Computed values

| compound | space group | system | theory | result |
|---|---|---|---|---|
| TiTaMoRh | F-43m, No. 216 | chromium-for-molybdenum substitution (Cr(Mo)), 1 in every 8 substituted | hybrid DFT (HSE06) | near-Fermi-level density of states (DOS, window half-width ≈ 0.4 eV) 0.331 states/eV per atom |
| Sc2MoO6 | P42/mnm | (001) surface, 9.3 Å film | DFT-PBEsol | electron affinity χ 2.87 eV |
| Hf4NbC2N3 | Cm, No. 8 | - | HSE12s | calculated E_gap 0.00 eV |
| Cs4RhO4 | C2/m, No. 12 | - | r2SCAN+D3(BJ)-ATM | calculated E_gap 1.00 eV |
| GdPdSb2 | P4/nmm, No. 129 | - | optPBE-vdW | magnetic moment 1.72 Bohr magnetons per atom |
| Mg2Pt3Si | R-3m | neutral Mg vacancy, 24-atom cell, from the pure elements | DFT (r2SCAN) | defect formation enthalpy ΔHf 1.81 eV |
| hexagonal Laves phase MgIr2 | - | neutral iridium monovacancy (V(Ir)) (12-fold site), 36 atoms per supercell | rev-vdW-DF2 | near-Fermi-level density of states (DOS, window half-width ≈ 0.4 eV) 0.714 states/eV per atom |
| Rb2NaMnO4 | P21/m, No. 11 | technetium-for-manganese substitution (Tc(Mn)), 1 in every 4 substituted | DFT-PBEsol | largest on-site spin moment 1.435 Bohr magnetons |